Relaxed structures from a DFT study of an N vacancy near the interface of amorphous Al2O3 on amorphous Si3N4

They can include metastable forms and reference structures, such as a clean host or a free molecule. Learned potentials proposed many of the starting structures, and made any amorphous part.

A periodic cell (Al52N71O78Si54, charge -3), relaxed in r2SCAN:
255
Lattice="11 0 0 0 11 0 0 0 22.616" pbc="T T T"
Si 5.941 1.044 0.144
N 6.576 2.688 0.196
O 0.154 4.705 0.242
N 4.524 4.858 0.249
Si 0.871 6.19 0.161
N 10.751 1.917 0.409
N 0.1 10.231 0.428
O 10.983 7.519 0.497
Si 5.989 4.194 0.737
Si 10.089 8.897 0.712
Al 1.996 9.873 0.71
N 2.344 3.172 0.787
Al 8.827 2.397 0.997
Si 3.255 1.666 1.06
O 8.442 0.687 1.2
N 2.204 6.023 1.186
N 1.995 0.586 1.282
Si 3.162 4.596 1.269
Si 3.305 7.318 1.416
N 6.653 9.32 1.386
Si 0.332 0.647 1.513
N 8.772 6.06 1.654
Si 7.019 0.032 1.94
N 2.476 8.689 2.001
N 9.444 9.011 2.244
N 6.422 4.67 2.324
N 4.671 6.99 2.406
N 4.16 1.767 2.541
Si 8.667 7.506 2.627
Si 5.802 8.386 2.558
N 8.837 3.211 2.702
Si 8.131 4.774 2.666
N 3.697 4.422 2.948
Si 5.117 0.338 3.128
N 10.888 0.34 3.127
Si 5.082 5.446 3.169
N 7.082 7.501 3.303
N 4.761 9.564 3.256
Si 3.095 9.338 3.479
Si 9.572 10.217 3.548
N 8.036 10.925 3.648
Si 3.402 2.857 3.699
N 1.676 2.505 3.937
N 2.717 10.957 3.938
N 9.511 7.245 4.032
Si 1.255 0.847 4.105
N 0.341 4.966 4.138
N 8.392 5.03 4.444
Si 8.822 3.145 4.462
N 5.601 0.743 4.676
Si 10.118 5.847 4.707
Si 7.181 6.483 4.704
N 5.665 5.662 4.792
Si 0.696 3.578 4.944
Si 7.224 0.503 5.026
N 2.608 8.81 5.103
N 9.955 9.559 5.147
N 7.623 2.303 5.338
N 4.014 2.796 5.342
N 10.211 2.814 5.483
Si 9.287 8.018 5.554
Si 2.64 10.511 5.636
N 1.083 0.286 5.751
Si 4.867 1.421 5.982
N 7.573 7.566 5.954
N 10.149 6.705 6.235
Si 5.153 5.596 6.434
N 7.158 10.378 6.388
Si 10.779 10.444 6.382
N 1.484 3.71 6.467
Si 2.829 7.841 6.45
N 3.767 0.302 6.653
Si 3.149 3.456 6.67
N 4.522 7.283 6.675
Si 7.138 3.024 6.865
N 3.733 4.984 7.008
N 9.654 0.553 7.064
Si 7.11 8.734 7.091
Si 9.981 2.209 7.189
N 1.733 6.731 7.202
N 6.009 1.756 7.252
N 6.283 4.539 7.335
Si 0.064 6.505 7.59
Si 8.292 10.745 7.605
N 8.686 9.042 7.748
N 0.326 9.433 7.66
N 8.604 3.001 7.842
N 3.058 9.017 7.77
N 3.44 2.547 8.111
Si 0.883 3.894 8.084
Si 2.859 5.861 8.201
Si 4.437 8.056 8.203
Si 3.496 0.858 8.258
N 0.24 2.371 8.446
N 10.718 5.043 8.452
N 6.052 8.516 8.498
Si 1.737 9.671 8.628
Si 10.062 8.833 8.683
N 2.016 0.329 8.85
Si 6.231 1.257 8.9
N 2.121 4.597 9.022
N 10.512 7.303 9.027
N 7.579 0.178 9.092
Si 6.085 4.26 9.149
N 3.671 6.927 9.323
N 4.742 0.604 9.439
Si 8.306 3.374 9.532
N 6.707 2.706 9.614
Si 3.244 3.461 9.579
Si 1.145 1.552 9.699
N 7.541 4.989 9.771
N 4.621 4.363 10.005
Si 10.759 5.938 9.975
N 9.837 9.766 10.038
N 1.507 9.125 10.235
Si 6.014 8.476 10.258
Si 8.3 10.363 10.444
N 2.279 2.521 10.629
O 5.948 6.894 10.747
Al 2.955 8.092 10.703
N 4.513 9.165 10.738
N 9.384 2.986 10.777
N 0.238 0.823 10.968
Al 4.521 5.871 11.011
O 0.991 6.06 11.01
Si 0.258 10.052 10.959
Si 4.486 10.865 10.978
O 9.584 5.581 11.072
Si 7.905 5.951 11.139
N 7.314 9.14 11.12
Si 9.808 1.572 11.59
N 8.635 0.396 11.727
O 3.135 0.199 11.844
O 3.381 6.9 11.975
N 5.634 0.335 12.164
Al 2.662 1.821 12.297
Al 9.387 4.095 12.265
Al 7.608 7.916 12.516
O 0.056 9.604 12.457
O 7.752 4.786 12.553
Al 1.108 5.808 12.729
O 4.983 5.21 12.808
Al 7.336 0.152 12.922
O 4.051 2.749 13.097
O 9.852 2.319 13.18
O 10.723 4.694 13.214
O 2.099 4.424 13.35
Al 5.355 1.667 13.439
Al 4.417 7.174 13.45
O 6.266 7.207 13.497
Al 4.941 10.097 13.521
O 1.474 1.719 13.718
O 1.173 7.166 13.743
O 8.964 8.223 13.737
Al 9.948 9.712 13.707
Al 6.584 5.436 13.776
O 7.076 1.689 13.949
Al 0.696 3.37 13.909
Al 3.774 4.391 13.95
O 3.985 8.774 13.925
O 6.662 9.822 13.984
O 8.798 10.889 14.281
O 4.478 0.506 14.499
Al 8.812 1.709 14.769
O 3.864 6.139 14.797
O 0.293 9.854 14.908
Al 1.024 0.528 15.026
Al 0.893 8.191 15.025
O 7.929 5.942 15.108
O 5.985 4.264 15.156
Al 8.839 7.419 15.339
O 8.77 3.393 15.502
Al 7.483 10.231 15.539
O 10.549 1.281 15.7
O 0.598 3.587 15.685
O 3.423 3.656 15.671
O 10.545 7.376 15.966
O 2.342 0.136 16.122
Al 4.27 0.247 16.211
Al 7.507 4.553 16.172
Al 3.134 6.776 16.218
O 2.208 8.281 16.206
O 8.152 8.748 16.312
O 8.202 0.853 16.425
Al 4.988 3.454 16.5
O 6.057 10.658 16.5
Al 10.104 3.53 16.628
O 1.798 5.686 16.618
Al 2.013 3.933 16.688
O 4.915 1.751 16.879
Al 0.189 6.273 17.186
Al 9.948 0.785 17.314
Al 6.66 1.298 17.267
Al 2.333 9.719 17.264
O 6.849 3.181 17.363
O 9.836 5.135 17.367
O 6.83 5.657 17.559
O 4.185 6.821 17.636
O 3.989 10.09 17.586
O 9.64 2.458 17.969
O 9.65 10.156 17.994
O 4.576 4.153 18.094
Al 5.884 6.963 18.205
Al 8.283 8.915 18.163
O 0.534 0.785 18.34
O 1.53 3.416 18.314
O 6.407 8.589 18.276
O 1.377 9.246 18.623
Al 5.471 10.097 18.575
Al 6.343 4.323 18.743
O 6.741 0.404 18.817
O 0.825 6.418 18.819
O 9.028 7.396 18.778
Al 3.698 6.196 19.266
Al 0.006 10.268 19.265
Al 1.506 1.897 19.399
Al 9.23 5.739 19.357
Al 9.243 3.133 19.514
Al 4.048 3.353 19.65
O 7.949 4.451 19.597
O 3.297 1.773 19.664
O 10.376 4.442 19.8
O 5.407 6.142 19.817
Al 1.13 4.792 19.928
Al 1.294 7.801 19.872
O 8.113 9.435 19.941
O 2.976 4.78 19.979
O 3.111 7.68 19.988
O 4.536 10.14 20.113
Al 7.959 0.258 20.213
O 5.733 3.406 20.182
O 9.841 0.257 20.413
O 8.165 2.07 20.368
O 10.876 8.762 20.409
Al 9.212 8.171 20.58
O 1.431 0.524 20.693
Al 3.352 0.32 20.927
O 1.093 3.125 20.922
O 9.101 6.441 21.069
Al 4.125 8.695 21.147
Al 7.249 3.371 21.223
O 1.152 6.304 21.17
O 5.945 8.101 21.443
O 6.805 0.011 21.578
Al 10.959 0.517 21.688
Al 5.345 6.352 21.847
O 2.853 9.729 21.832
O 6.842 5.297 22.211
Al 7.015 9.29 22.239
O 8.791 3.752 22.301
O 8.814 8.777 22.266
N 4.239 1.143 22.362
Al 8.689 5.508 22.518
O 3.941 7.461 22.494
Si 0.841 3.224 22.58

A periodic cell (Al52N71O78Si54, charge -2, net moment 1 μB), relaxed in r2SCAN:
255
Lattice="11 0 0 0 11 0 0 0 22.616" pbc="T T T"
Si 5.935 1.034 0.14
N 6.577 2.678 0.198
O 0.147 4.702 0.242
Si 0.868 6.186 0.168
N 4.523 4.851 0.254
N 10.742 1.912 0.403
N 0.092 10.229 0.428
O 10.981 7.516 0.493
Si 5.989 4.185 0.738
Si 10.084 8.893 0.708
Al 1.983 9.865 0.729
N 2.337 3.168 0.788
Al 8.817 2.389 0.988
Si 3.248 1.663 1.065
O 8.44 0.677 1.196
N 2.2 6.017 1.193
N 1.986 0.584 1.29
Si 3.159 4.59 1.271
Si 3.301 7.311 1.432
N 6.654 9.31 1.388
Si 0.322 0.647 1.508
N 8.773 6.052 1.651
Si 7.018 0.022 1.932
N 2.47 8.68 2.019
N 9.445 9.004 2.242
N 6.425 4.661 2.326
N 4.672 6.987 2.417
N 4.158 1.764 2.545
Si 8.671 7.498 2.623
Si 5.805 8.38 2.564
N 8.841 3.203 2.697
Si 8.135 4.767 2.663
N 3.7 4.42 2.95
Si 5.12 0.337 3.123
N 10.88 0.346 3.123
Si 5.088 5.441 3.167
N 7.089 7.497 3.309
N 4.765 9.562 3.26
Si 3.101 9.334 3.487
Si 9.573 10.212 3.541
N 8.034 10.908 3.644
Si 3.406 2.859 3.699
N 1.684 2.507 3.945
N 2.71 10.954 3.926
N 9.525 7.236 4.024
Si 1.251 0.853 4.089
N 0.358 4.961 4.133
N 8.404 5.021 4.444
Si 8.834 3.138 4.454
N 5.603 0.741 4.673
Si 10.136 5.841 4.701
Si 7.196 6.473 4.703
N 5.674 5.658 4.791
Si 7.226 0.488 5.018
Si 0.707 3.581 4.951
N 2.627 8.824 5.13
N 9.967 9.558 5.143
N 7.641 2.284 5.332
N 4.017 2.802 5.349
N 10.222 2.816 5.487
Si 9.315 8.01 5.54
Si 2.638 10.532 5.619
N 1.085 0.307 5.742
Si 4.869 1.421 5.976
N 7.604 7.546 5.962
N 10.191 6.711 6.226
Si 5.163 5.583 6.425
N 7.166 10.362 6.388
Si 10.796 10.449 6.37
N 1.486 3.729 6.486
Si 2.866 7.859 6.476
N 3.763 0.306 6.647
Si 3.152 3.464 6.676
N 4.558 7.282 6.69
Si 7.152 3.001 6.847
N 3.746 4.989 7.027
N 9.67 0.55 7.069
Si 7.146 8.719 7.087
N 6.02 1.74 7.246
Si 9.996 2.208 7.184
N 1.771 6.751 7.238
N 6.277 4.501 7.309
Si 0.095 6.524 7.591
N 0.366 9.441 7.645
Si 8.305 10.74 7.596
N 8.612 2.986 7.843
N 3.112 9.012 7.821
N 8.71 9.045 7.751
N 3.454 2.552 8.117
Si 0.879 3.917 8.104
Si 3.495 0.862 8.246
Si 2.885 5.862 8.227
Si 4.486 8.039 8.217
N 0.24 2.39 8.463
N 10.71 5.069 8.467
N 6.105 8.48 8.529
Si 1.766 9.677 8.632
Si 10.096 8.866 8.666
N 2.019 0.339 8.847
Si 6.244 1.237 8.886
N 2.129 4.606 9.046
N 10.556 7.344 9.018
N 7.583 0.154 9.087
Si 6.065 4.213 9.105
N 4.75 0.575 9.412
N 3.737 6.918 9.361
Si 8.305 3.371 9.52
N 6.713 2.683 9.616
Si 3.25 3.457 9.586
Si 1.157 1.564 9.697
N 7.515 4.973 9.699
N 4.634 4.354 10.007
Si 10.705 5.985 9.973
N 9.88 9.813 10.015
Si 6.099 8.478 10.272
N 1.546 9.152 10.254
Si 8.347 10.389 10.44
N 2.308 2.501 10.634
Al 3.002 8.127 10.702
N 9.381 3.078 10.82
O 6.081 6.827 10.794
N 4.61 9.149 10.814
N 0.259 0.861 10.986
Al 4.518 5.852 11.029
O 0.903 6.001 11.043
Si 7.704 6.006 11.015
Si 0.281 10.084 10.964
Si 4.534 10.878 10.956
O 9.443 5.797 11.051
N 7.402 9.113 11.143
Si 9.84 1.639 11.617
N 8.648 0.47 11.688
O 3.196 0.163 11.875
O 3.392 6.924 11.963
N 5.67 0.397 12.131
Al 9.317 4.313 12.185
Al 2.658 1.794 12.306
O 0.037 9.617 12.449
O 7.653 4.991 12.473
O 4.934 5.207 12.813
Al 1.04 5.795 12.761
Al 7.359 0.253 12.883
Al 7.394 8.31 12.851
O 4.032 2.759 13.084
O 9.933 2.285 13.225
O 10.628 4.728 13.232
O 2.015 4.396 13.346
Al 5.36 1.712 13.433
Al 4.862 10.149 13.421
Al 4.325 7.204 13.48
O 6.18 7.222 13.523
O 1.488 1.69 13.725
O 1.174 7.177 13.735
Al 9.977 9.697 13.733
Al 6.512 5.468 13.805
O 8.948 8.225 13.781
O 6.693 9.759 13.835
O 7.09 1.712 13.95
Al 0.582 3.314 13.876
Al 3.699 4.38 13.94
O 3.963 8.821 13.936
O 8.785 10.877 14.247
O 4.487 0.525 14.455
Al 8.853 1.7 14.792
O 3.815 6.137 14.801
O 0.311 9.833 14.918
Al 1.049 0.51 15.035
Al 0.914 8.174 15.048
O 5.972 4.258 15.147
O 7.899 5.939 15.096
Al 8.856 7.383 15.375
O 8.771 3.389 15.502
Al 7.52 10.222 15.505
O 10.559 1.239 15.697
O 0.561 3.566 15.663
O 3.405 3.647 15.658
O 10.557 7.362 15.973
O 2.375 0.1 16.114
Al 4.294 0.217 16.173
Al 7.492 4.535 16.168
O 2.223 8.259 16.229
Al 3.121 6.74 16.258
O 8.147 8.737 16.298
O 8.224 0.834 16.415
O 6.073 10.67 16.351
Al 4.969 3.433 16.493
Al 10.094 3.541 16.644
O 1.773 5.659 16.61
Al 1.981 3.903 16.665
O 4.91 1.728 16.852
Al 6.655 1.266 17.225
Al 0.188 6.263 17.206
Al 9.961 0.773 17.322
O 6.845 3.155 17.341
Al 2.374 9.704 17.283
O 9.819 5.144 17.363
O 6.82 5.636 17.555
O 4.041 10.076 17.575
O 4.18 6.793 17.657
O 9.642 2.45 17.968
O 9.655 10.138 17.989
O 4.576 4.123 18.089
Al 5.883 6.942 18.223
Al 8.275 8.912 18.161
O 0.539 0.77 18.333
O 1.516 3.394 18.295
O 6.396 8.577 18.264
O 1.404 9.247 18.637
Al 5.455 10.062 18.646
Al 6.34 4.286 18.731
O 6.73 0.36 18.771
O 0.845 6.416 18.823
O 9.019 7.387 18.768
Al 3.695 6.188 19.294
Al 0.014 10.257 19.264
Al 1.501 1.89 19.395
Al 9.208 5.732 19.36
Al 9.242 3.122 19.518
Al 4.042 3.336 19.648
O 7.941 4.434 19.59
O 3.288 1.758 19.666
O 10.37 4.444 19.788
O 5.404 6.132 19.831
Al 1.123 4.791 19.939
Al 1.299 7.796 19.886
O 8.103 9.425 19.934
O 2.968 4.761 19.975
O 3.114 7.674 20.008
O 4.513 10.13 20.145
Al 7.953 0.247 20.2
O 5.727 3.388 20.178
O 8.147 2.055 20.347
O 9.834 0.25 20.402
O 10.871 8.753 20.4
Al 9.206 8.166 20.578
O 1.418 0.517 20.693
Al 3.327 0.314 20.946
O 1.082 3.122 20.918
O 9.089 6.436 21.064
Al 7.241 3.357 21.218
O 1.152 6.297 21.176
Al 4.112 8.685 21.179
O 5.937 8.099 21.445
O 6.795 0.003 21.563
Al 10.944 0.511 21.685
O 2.832 9.719 21.849
Al 5.346 6.345 21.855
O 6.841 5.287 22.215
Al 7.01 9.285 22.241
O 8.789 3.739 22.282
O 8.81 8.775 22.261
N 4.231 1.137 22.368
Al 8.688 5.496 22.514
O 3.943 7.455 22.515
Si 0.834 3.22 22.579

A periodic cell (Al52N71O78Si54, charge -1), relaxed in r2SCAN:
255
Lattice="11 0 0 0 11 0 0 0 22.616" pbc="T T T"
Si 5.93 1.025 0.137
N 6.578 2.668 0.194
O 0.146 4.7 0.234
Si 0.869 6.183 0.166
N 4.524 4.844 0.258
N 10.739 1.907 0.398
N 0.091 10.224 0.424
O 10.981 7.512 0.49
Si 5.99 4.174 0.738
Si 10.085 8.888 0.704
Al 1.981 9.855 0.732
N 2.334 3.161 0.787
Al 8.813 2.378 0.976
Si 3.246 1.655 1.065
O 8.438 0.665 1.192
N 2.2 6.009 1.192
N 1.984 0.577 1.292
Si 3.157 4.581 1.273
Si 3.302 7.3 1.435
N 6.658 9.293 1.382
Si 0.318 0.642 1.501
N 8.776 6.038 1.645
Si 7.021 0.004 1.925
N 2.47 8.668 2.024
N 9.451 8.988 2.24
N 6.432 4.647 2.325
N 4.678 6.974 2.418
N 4.161 1.751 2.547
Si 8.679 7.483 2.618
Si 5.813 8.365 2.563
N 8.848 3.186 2.688
Si 8.143 4.75 2.656
N 3.705 4.408 2.952
Si 5.125 0.323 3.114
N 10.876 0.341 3.118
Si 5.094 5.427 3.163
N 7.099 7.483 3.314
N 4.772 9.548 3.255
Si 3.11 9.316 3.487
Si 9.581 10.195 3.533
N 8.035 10.873 3.639
Si 3.413 2.849 3.701
N 2.706 10.935 3.914
N 1.696 2.497 3.955
N 9.541 7.212 4.014
Si 1.254 0.845 4.072
N 0.378 4.936 4.128
Si 8.845 3.115 4.441
N 8.418 4.998 4.441
N 5.602 0.709 4.674
Si 10.158 5.82 4.691
Si 7.212 6.448 4.698
N 5.685 5.639 4.789
Si 7.228 0.448 5.008
Si 0.719 3.566 4.962
N 9.987 9.54 5.134
N 2.656 8.816 5.153
N 7.655 2.24 5.312
N 4.018 2.786 5.359
N 10.231 2.798 5.489
Si 9.349 7.986 5.528
Si 2.635 10.529 5.602
N 1.091 0.314 5.73
Si 4.865 1.393 5.968
N 7.641 7.501 5.968
N 10.246 6.701 6.212
Si 5.178 5.543 6.419
N 7.183 10.321 6.388
Si 10.821 10.433 6.353
N 1.481 3.73 6.515
Si 2.917 7.853 6.496
N 3.752 0.29 6.645
Si 3.151 3.45 6.688
N 4.606 7.255 6.709
Si 7.161 2.936 6.82
N 9.694 0.518 7.076
N 3.765 4.965 7.053
Si 7.188 8.678 7.081
N 6.029 1.679 7.238
Si 10.017 2.176 7.171
N 6.267 4.414 7.279
N 1.824 6.742 7.258
Si 0.142 6.518 7.582
N 0.42 9.441 7.626
Si 8.327 10.704 7.589
N 8.748 9.016 7.741
N 8.612 2.909 7.833
N 3.173 8.982 7.868
N 3.467 2.537 8.132
Si 0.86 3.931 8.137
Si 3.493 0.844 8.239
Si 4.547 8.002 8.237
Si 2.916 5.843 8.252
N 0.236 2.389 8.483
N 10.677 5.08 8.48
N 6.172 8.422 8.561
Si 10.144 8.874 8.637
Si 1.804 9.657 8.637
N 2.022 0.324 8.85
Si 6.25 1.152 8.866
N 10.658 7.377 8.986
N 7.591 0.078 9.094
Si 6.035 4.094 9.052
N 2.13 4.605 9.081
N 4.747 0.509 9.391
N 3.818 6.883 9.397
Si 8.293 3.274 9.491
N 6.702 2.587 9.619
Si 3.249 3.44 9.601
N 7.507 4.849 9.587
Si 1.167 1.55 9.691
N 4.655 4.317 10.017
Si 10.582 6.042 9.963
N 9.921 9.807 9.999
Si 6.193 8.456 10.292
N 1.599 9.15 10.277
Si 8.387 10.348 10.45
N 2.325 2.463 10.641
Al 3.067 8.129 10.696
N 9.356 3.101 10.832
Si 7.664 5.767 10.914
O 6.29 6.767 10.862
N 4.703 9.118 10.859
Si 4.579 10.861 10.95
N 0.272 0.852 10.995
Al 4.56 5.821 11.045
O 9.223 6.191 10.959
Si 0.308 10.062 10.97
O 0.726 5.935 11.073
N 7.483 9.054 11.201
Si 9.843 1.624 11.574
N 8.657 0.459 11.682
O 3.253 0.111 11.943
O 3.431 6.922 11.958
N 5.682 0.456 12.117
Al 2.655 1.77 12.313
Al 9.234 4.041 12.428
O 7.659 4.991 12.448
O 0.018 9.609 12.45
O 4.966 5.188 12.803
Al 0.951 5.823 12.773
Al 7.354 0.322 12.888
Al 7.312 8.469 12.974
O 3.994 2.79 13.068
O 9.836 2.354 13.193
O 1.991 4.458 13.349
O 10.568 4.743 13.274
Al 5.355 1.782 13.424
Al 4.741 10.258 13.389
Al 4.303 7.278 13.484
O 6.167 7.257 13.494
O 1.445 1.715 13.711
O 1.153 7.216 13.715
Al 9.95 9.727 13.729
Al 6.493 5.502 13.821
O 8.896 8.266 13.79
O 7.091 1.795 13.923
Al 0.627 3.373 13.907
Al 3.685 4.418 13.933
O 3.935 8.883 13.939
O 6.628 9.861 13.874
O 8.756 10.916 14.245
O 4.47 0.618 14.464
Al 8.82 1.72 14.836
O 3.818 6.179 14.779
O 0.283 9.866 14.913
Al 1.02 0.537 15.045
Al 0.898 8.206 15.039
O 5.967 4.289 15.144
O 7.884 5.965 15.069
Al 8.84 7.411 15.385
O 8.765 3.426 15.489
Al 7.492 10.271 15.539
O 3.402 3.69 15.65
O 10.524 1.27 15.689
O 0.571 3.575 15.68
O 10.543 7.391 15.963
O 2.358 0.127 16.102
Al 4.274 0.268 16.184
Al 7.483 4.571 16.179
Al 3.111 6.769 16.246
O 2.213 8.289 16.208
O 8.124 8.77 16.296
O 8.193 0.872 16.423
O 6.044 10.724 16.367
Al 4.962 3.474 16.505
Al 10.09 3.569 16.646
O 1.761 5.688 16.59
Al 1.989 3.935 16.684
O 4.88 1.773 16.882
Al 0.178 6.296 17.206
Al 9.956 0.799 17.337
Al 6.626 1.312 17.258
O 6.821 3.201 17.345
O 9.807 5.174 17.34
Al 2.363 9.726 17.278
O 6.816 5.677 17.534
O 4.174 6.822 17.637
O 4.023 10.113 17.575
O 9.63 2.476 17.961
O 9.645 10.16 17.982
O 4.546 4.169 18.093
Al 5.874 6.979 18.203
Al 8.269 8.932 18.169
O 0.534 0.788 18.323
O 1.516 3.414 18.3
O 6.388 8.61 18.255
O 1.401 9.256 18.63
Al 5.439 10.087 18.647
O 6.719 0.38 18.782
Al 6.314 4.358 18.755
O 0.849 6.428 18.816
O 9.019 7.402 18.757
Al 3.702 6.175 19.273
Al 0.016 10.269 19.264
Al 1.495 1.901 19.401
Al 9.2 5.751 19.365
Al 9.232 3.143 19.519
O 7.934 4.456 19.581
O 3.28 1.763 19.667
Al 4.033 3.34 19.654
O 10.366 4.462 19.772
O 5.426 6.115 19.79
Al 1.121 4.802 19.941
Al 1.307 7.802 19.887
O 8.1 9.434 19.934
O 2.966 4.768 19.99
O 3.126 7.663 19.999
O 4.504 10.131 20.146
Al 7.949 0.256 20.203
O 5.719 3.398 20.171
O 8.14 2.065 20.335
O 9.829 0.258 20.396
O 10.873 8.761 20.394
Al 9.21 8.177 20.577
O 1.408 0.511 20.68
Al 3.318 0.31 20.946
O 1.07 3.122 20.912
O 9.085 6.447 21.062
Al 7.23 3.357 21.214
O 1.149 6.304 21.172
Al 4.108 8.68 21.176
O 5.933 8.086 21.433
O 6.79 10.999 21.56
Al 10.939 0.506 21.682
O 2.821 9.709 21.845
Al 5.344 6.342 21.872
O 6.839 5.28 22.211
Al 7.006 9.276 22.232
O 8.788 3.735 22.268
O 8.81 8.778 22.258
N 4.226 1.131 22.367
Al 8.688 5.492 22.506
O 3.945 7.452 22.518
Si 0.83 3.217 22.577
